Computed values

## amorphous SiO2 with 4.1 OH per nm², reaction O-H* + MoCl5 → O-MoCl4* + HCl at a full inhibitor layer of butanoic acid (bound by nPrCOOH + OH* → C4H7O2* + H2O; 3.4 per nm²), less one molecule per cell,, 1.45 nm² cell, gas at 10 Pa
transition-state theory on optB88-vdW//r2SCAN+rVV10 results
remark: not checked against measurements; an unconfirmed saddle; one patch of a glass that a learned potential made; the separated products may be too high; the slab has a lower form; with estimated vibrations
log10 of the net rate per site in s⁻¹, ignoring competing reactions (250 °C): 2.7
log10 of the net rate per site in s⁻¹, ignoring competing reactions (400 °C): 2.0
log10 of the net rate per site in s⁻¹, ignoring competing reactions (550 °C): 1.5

## β-Si3N4(0001) with surface group densities of 6.0 nm⁻² (OH) and 6.0 nm⁻² (NH), dichlorobis(cyclopentadienyl)hafnium adsorbed, slab cell with a surface area of 1.50 nm²
HSE06-D3(BJ)//r2SCAN+rVV10 results
remark: not checked against measurements; the slab has a lower form
molecular adsorption energy (negative if bound): -0.89 eV

## the gas-phase dissociation MoCl2(CO)2 → MoCl(CO)2 + Cl
CCSD(T)//ωB97X-D3(BJ) results
remark: not checked against measurements; a ground state's spin is unsure
bond dissociation energy at 0 K: 3.96 eV

## V_O in amorphous In-Ga-Zn-O (In:Ga:Zn = 3:2:1 at. ratio), 174-atom model no. 2
HISS + transition-state theory with r2SCAN prefactors results
remark: a learned potential made the glass; not checked against measurements; the highest saddle's energy is only estimated; corrected for the glass's own relaxation
log10 of the defect's diffusivity in cm²/s (charge +2, at 100 °C): -22.5
log10 of the defect's diffusivity in cm²/s (charge +2, at 200 °C): -17.7
log10 of the defect's diffusivity in cm²/s (charge +2, at 300 °C): -14.6
log10 of the defect's diffusivity in cm²/s (charge +2, at 400 °C): -12.4

## baddeleyite (ZrO2), hydrogen–vacancy complex (H_i–Vac_O), charge -2, spin 1/2, on the O site with 4 Zr at a mean 2.21 Å, about C1 symmetry, nucleus: Zr with 1 H at 1.98 Å and 6 O at 2.12 to 2.31 Å, 3.28 Å from the atom with the most spin
DFT-HSE06 results
remark: hardly checked against measurements for such a metal; the orbital term is left out, and may be large; the isotropic part lacks core polarization
axial ⁹¹Zr hyperfine coupling b (A∥ = a + 2b): -5.54 MHz

## N on O's site in amorphous In-Ga-Zn oxide (In:Ga:Zn = 1:3:2), at an O site originally bonded to Ga at 1.87 Å, In at 2.07 Å, In at 2.07 Å
DFT-HSE06 results
remark: a learned potential made the glass; not checked against measurements, and a related check on crystals missed; the RPA puts such levels lower in energy; one site in one model
transition level below conduction band (+1/-1): 1.28 eV

## gas-phase formation of SiHCl2I and AlClI2 from SiHCl3 and AlI3 via ligand exchange
ωB97M-V//ωB97X-D3(BJ) results
remark: not checked against measurements
activation enthalpy at 298 K (from separated reactants, singlet path): 55.5 kJ/mol

## cyclic C(CF3)CHC(CF3)OSiO adsorbed on the Cu(111) surface
rev-vdW-DF2 results
net Bader charge on the adsorbate: 0.09 e
work function change on adsorption (one adsorbate per 1.41 nm²): 0.02 eV
highest harmonic wavenumber of the adsorbate: 3154 cm-1

## low-density amorphous InGaZnO4 (5.53 g/cm³), Zn atom (bonded to 4 O; to 5 O without the defect; 2.51 Å from the defect) at an O vacancy (charge 0; the missing O was bonded to 2 Ga and 3 Zn; nearest metals Zn at 1.7 Å, Ga at 1.7 Å, Ga at 2.3 Å, Zn at 2.4 Å and Zn at 2.5 Å)
LAK on r2SCAN geometries results
remark: such values missed their lab check; a learned potential made the glass
quadrupole coupling C_Q of ⁶⁷Zn: 15.6 MHz

## clean Ru(0001), reaction [C4H11O3P]* + Ru(tmm)(CO)3 → [C4H11O3P]Ru(tmm)(CO)2* + CO (Ru(tmm)(CO)3 = tricarbonyl(trimethylenemethane)ruthenium) at a full inhibitor layer of butylphosphonic acid (bound by BuPO3H2 → PC4H10O3* + ½ H2; 5.7 per nm²), less one molecule per cell,, in-plane cell area 1.57 nm², pressure of the gas 10 Pa
transition-state theory on r2SCAN+rVV10 results
remark: not checked against measurements; from a constrained structure, not a true saddle; the reference layer relaxed to a lower form; with estimated vibrations
log10 of the prefactor of the reaction from the adsorbed state in s⁻¹ (250 °C): 12.5
log10 of the rate constant of the reaction from the adsorbed state in s⁻¹ (250 °C): -28.2

## dangling bond of Ge3≡Ge• type near the Ge(001)/GeO2 interface, 1.5 Å into the Ge from interface 2, total charge +1, reaction: Ge-H + H on an anion → bare Ge + H2
r2SCAN + transition-state theory with a kT/h prefactor results
remark: one path at one site in one model; a higher saddle may be missing; the reactants have a lower arrangement; a lower spin state wasn't relaxed; not checked against measurements
log10 of the zero-point-corrected forward rate per second (at 125 °C): -2.1
log10 of the zero-point-corrected forward rate per second (at 400 °C): 4.3

## C_3≡Si• defect near the interface of SiO2 on the polar faces of 4H-SiC, 0.8 Å into the 4H-SiC from interface 1, the Si face, (0001), of 4H-SiC against SiO2, total charge 0, reaction: Si• + NH3 → Si-NH2 + H
r2SCAN+rVV10 results
remark: one path at one site in one model; an end point may not be fully relaxed; more than one step, with one saddle converged; the path dips below its start; not checked against measurements
forward barrier: 2.19 eV

## 3C-SiC (F-43m), Sc on Si's site
DFT-HSE06 results
distance from the Sc atom to its nearest neighbour, C (charge 0): 2.10 Å
displacement of the Sc atom from the lattice site (charge 0): 0.11 Å
distance from the Sc atom to its nearest neighbour, C (charge -1): 2.10 Å
displacement of the Sc atom from the lattice site (charge -1): 0.01 Å

## reactant complex of the gas-phase reaction MoCl5 + cyclo[NHSiH2NHSiH2] → Mo(cyclo[NSiH2NHSiH2])Cl4 + HCl, doublet; second reactant: a molecular model of a silazane ring of two Si; surface modeled: silicon nitride
PW6B95-D3(BJ)//ωB97X-D3(BJ) results
remark: not checked against measurements; a structure keeps a stray imaginary mode
enthalpy at 298 K relative to the separated reactants: -93.2 kJ/mol

## gaseous WHCl⁻, sextet, anion of: chlorohydridotungsten
ωB97X-D3(BJ) results
W-H distance: 1.827 Å
W-Cl distance: 2.463 Å
Cl-W-H angle: 180 degrees

## Mo-for-W substitution at the (112)[1-10] symmetric tilt grain boundary in WSi2 with the C11b structure, Γ = 1/0.82 atoms/nm²
DFT-r2SCAN results
remark: not checked against measurements
Rice-Wang change in the work of separation per solute atom (negative if embrittling) (solute at its most stable site on either fracture surface): -0.02 eV
change in the work of separation per area (solute at its most stable site on either fracture surface): 0.00 J/m²
free-surface segregation energy from a substitutional site in bulk WSi2 (negative if bound) (solute at its most stable site on either fracture surface): -0.04 eV

## Ag at the Σ13 (510)[001] symmetric tilt grain boundary in bcc Mo, one solute atom per 0.76 nm²
DFT-r2SCAN results
remark: only its sign was checked against measurements
Rice-Wang change in the work of separation per solute atom (negative if embrittling) (solute at its most stable site on either fracture surface): -1.54 eV
change in the work of separation per area (solute at its most stable site on either fracture surface): -0.32 J/m²

## wurtzite AlN (P63mc), interstitial H, net spin 1 μB at charge 0 and 0 μB at charge -1
DD-r2SCAN results
remark: one charge is never the lowest (negative U)
mass-weighted displacement ΔQ between the charge states (0/-1): 1.56 amu^½ Å
largest displacement of an atom between the charge states (0/-1): 0.23 Å

## Ba-doped polar orthorhombic Hf0.5Zr0.5O2 (Pca2₁) with Ba on 3.12% of cation sites and charge-compensating vacancies on 1.56% of O sites, (111) film, biaxial strain ε = +1%, one quasi-random cation arrangement in a Zr16Hf15BaO63 cell
DFT (LDA) results
remark: not checked against measurements
lattice constant a: 5.238 Å
lattice constant b: 5.022 Å
lattice constant c: 5.053 Å

## 5-layer stack of WSe2 in AbA BcB CbC BaB AcA stacking, anion positions in capital letters, lowest atomic plane first
rev-vdW-DF2 with spin-orbit coupling results
remark: not checked against measurements
valence band maximum relative to the vacuum above (at K): -5.085 eV
share of the valence band maximum on layer 1 from the bottom: 0.00 %
share of the valence band maximum on layer 2 from the bottom: 0.00 %
share of the valence band maximum on layer 3 from the bottom: 0.00 %
share of the valence band maximum on layer 4 from the bottom: 1 %
share of the valence band maximum on layer 5 from the bottom: 99 %

## the gas-phase dissociation BMe(OH) → B(OH) + CH3
PBE0-D3(BJ)//ωB97X-D3(BJ) results
remark: not checked against measurements
bond dissociation energy at 0 K: 2.62 eV

## isolated neutral Re–Bi diatomic system, μ < 0 if Bi is δ−, lowest-energy electronic solution found
scalar-relativistic r2SCAN results
dipole moment (1 Å apart): 1.62 D
dipole moment (1.1 Å apart): 0.87 D
dipole moment (1.2 Å apart): 0.54 D
dipole moment (1.3 Å apart): 0.61 D
dipole moment (1.4 Å apart): 0.94 D
dipole moment (1.5 Å apart): 0.81 D

## unsupported 8-cation-layer HfO2 (-101) slab cleaved from the monoclinic P21/c phase, adsorbate density 3 HF/35 Å² on each face
r2SCAN+rVV10 results
remark: not checked against measurements
surface stress along the cell's 5.18 Å edge (positive if tensile): 1.68 N/m
surface stress perpendicular to the cell's 5.18 Å edge (positive if tensile): -0.25 N/m
magnitude of the shear surface stress along the cell's 5.18 Å edge: 0.00 N/m

## an isolated pair of neutral Sr and W atoms, lowest electronic state found, relative to the separate atoms
scalar-relativistic CCSD(T) results
remark: not checked against measurements; lacks spin-orbit coupling, which matters here; less sure, as one determinant describes the pair poorly
interaction energy (2.2 Å apart): 1.481 eV

## O vacancy at the 180° domain wall on (010) in polar orthorhombic (Pca2₁) Hf0.5Zr0.5O2, DW with no tetragonal-mode reversal or polar-layer shift, alternating (001) cation planes, charge state 0, 3-coordinate O site at (0.25, 0.75, 0.25) of the nonpolar parent, 53 Å² of DW per defect, DW migration with O kept inside its cation tetrahedron
HSE06 on r2SCAN+rVV10 geometries results
remark: not checked against measurements
barrier for the wall to step through the defect (easier direction): 0.039 eV
barrier for the wall to step through the defect (harder direction): 0.041 eV
highest overall climb for the wall to pass the defect (easier direction): 0.224 eV
highest overall climb for the wall to pass the defect (harder direction): 0.230 eV
barrier for the same area of wall without the defect: 0.145 eV

## ScNi2In (Fm-3m)
RPBE results
remark: not checked against measurements
electron-phonon coupling constant λ: 0.326
transport electron-phonon coupling constant λ_tr: 0.354
logarithmic average phonon energy ω_log: 12.4 meV

## InP, vacancy–vacancy complex (Vac_P–Vac_In), charge -1, spin 1/2, about C3v symmetry, nucleus: P with 3 In at 2.51 to 2.53 Å, 4.83 Å from the atom with the most spin, mean of 3 alike
r2SCAN on HSE06 geometries results
remark: this charge is never the stable one
net spin on the atom (in its Voronoi cell): 0.006 electrons

## an O vacancy with 2 N in place of 2 O beside it near the interface of amorphous HfO2 on amorphous In2O3, 1.3 Å into the amorphous In2O3 from interface 1
HISS results
remark: one site in one model; a metastable level in HSE06; a nearby site is lower; a lower state of another sort isn't counted; the same calculation in HSE06 missed its lab check
transition level above valence band of amorphous In2O3 (+3/+2): 1.01 eV

## O vacancy near the amorphous SiO2/amorphous InGaZnO4 interface (model 2), 6.6 Å into the amorphous InGaZnO4 from interface 1, total charge +2, reaction: H in the O vacancy + H on a nearby anion → the vacancy + H2
DFT-HSE06 results
remark: one path at one site in one model; the end is hardly a minimum; not checked against measurements
reverse barrier: 0.00 eV

## atomic Mo adsorbed on Si-terminated tetragonal MoSi2(112) precovered with 12.1 O per nm², 1.24 nm² cell
r2SCAN+rVV10//rev-vdW-DF2 results
remark: the same calculation in rev-vdW-DF2 missed its lab check on clean surfaces; the surface itself rearranges; the layer rearranges into a higher form than its reference, and a lower one may exist; an adsorbed atom has sunk below the surface; the layer has a lower arrangement that the search missed; may include a further rebuilding of the surface
formation energy (against Mo(s)): 0.68 eV
change in adsorption energy from the clean surface (positive if weaker): 0.04 eV

## the transition state of the gas-phase ligand exchange SiF4 + Al(C2H5)3 → SiF3CH2CH3 + Al(C2H5)2F, singlet path
ωB97X-D3(BJ) results
magnitude of the imaginary frequency: 116 cm-1
total Hirshfeld charge on the first reactant's atoms: -0.04 e

## theta-Al2O3, substitutional nitrogen on the oxygen site (N_O), charge 0, spin 1/2, on the O site with 3 Al at a mean 1.79 Å, about Cs symmetry, nucleus: O with 3 Al at 1.76 to 1.88 Å, 2.9 Å from the atom with the most spin
DFT-HSE06 results
principal ¹⁷O hyperfine value (smallest in size): -0.06 MHz
principal ¹⁷O hyperfine value (middle in size): -0.08 MHz
principal ¹⁷O hyperfine value (largest in size): -11.2 MHz
core-polarization part of the isotropic ¹⁷O hyperfine coupling: 2.80 MHz